monoclinic C4H8Cl2N8Zn [P2_1/c, #14] / rVV10 / theoretical bandgap 4.3 eV